crystal, space group, method, result
Os4NdB4, "P4_2/n, #86", DFT (r2SCAN), interband imaginary permittivity ε″ at 3 eV 19; interband imaginary permittivity ε″ at 5 eV 12
ScRhIrGa, F-43m, DFT (r2SCAN), interband imaginary permittivity ε″ at 0.5 eV 44; interband imaginary permittivity ε″ at 0.75 eV 46; interband imaginary permittivity ε″ at 1 eV 44; interband imaginary permittivity ε″ at 1.25 eV 36; interband imaginary permittivity ε″ at 1.5 eV 32; interband imaginary permittivity ε″ at 2 eV 18